Simulation summary

Crystal	Space group	Theory	Maximum thickness-shear electromechanical coupling coefficient k² [%]	max. e31,f (clamped film) [C/m2]	Maximum piezoelectric energy-harvesting figure of merit (FOM) [GPa]
Lu2WO6	P212121, no. 19	r2SCAN meta-GGA	1.6	0.70	3.1
ScSnMoO6	P42nm, no. 102	PBEsol+U	0.2	0.41	0.6
CdBe2Se3	Fdd2, no. 43	r2SCAN meta-GGA	0.1	0.05	0.04
KCu(CO3)F	Pmc21, no. 26	r²SCAN and HSE06	6.7	0.49	4.5
Y2AgCuO4	P-6m2	r2SCAN meta-GGA	0.0	0.03	0.01
ZnS	P3m1	r2SCAN meta-GGA	0.4	0.15	0.31
Cd3Te2Se	Cc, no. 9	r²SCAN+rVV10 and r²SCAN	0.9	0.14	0.2
La6MnSn2S14	P3, no. 143	r²SCAN and PBEsol+U	15.1	1.43	8.3
sulvanite copper niobium selenide	P-43m, no. 215	r2SCAN meta-GGA	1.0	0.14	0.3
LuY3O6	C2, no. 5	r2SCAN meta-GGA	0.0	0.04	0.02
MgHfWO6	P42nm, no. 102	r2SCAN meta-GGA	0.1	0.13	0.07
tricalcium silicate	P63mc, no. 186	r2SCAN meta-GGA	7.1	1.02	8.2
Ag4CdGe2S7	Cc, no. 9	r2SCAN meta-GGA	5.8	0.48	2.5
Ba2S3	I41md, no. 109	r²SCAN+rVV10 and r²SCAN	21.3	0.95	7.2
YWO4	C2, no. 5	r²SCAN+U and HSE06	7.2	1.41	7.8
α-cristobalite GeO2	P41212	r2SCAN meta-GGA	0.0	0.02	0.01